{"formula": "ordered Si2.5Ge0.5N4", "sg": "#82", "xc": "GGA-PBEsol", "energy of mixing from Ge3N4 and Si3N4 in the I-43d structure [meV/atom]": 3.618}